Task: estimate the r²SCAN+D3(BJ) result for trigonal WMoSe3Te [P3m1].
Answer: lowest optical-branch frequency at the BZ center (negative for an imaginary mode) 23.62 cm⁻¹